RhNiAl2 intermetallic (Pmma); SevenNet-l3i5 (machine-learned potential); formation energy per atom -0.89 eV/atom